First-principles data

crystal	space group	functional	planar-surface αs [%]	localised surface plasmon Q factor (−ε1/ε2) for 633 nm light	reflectivity R(λ = 633 nm) [%]	luminous transmittance in daylight (10 nm film) [%]	reflectance contrast between polarisations at 633 nm [points]
GaY	Cmcm, #63	r2SCAN+rVV10	52	0.00	48	35	11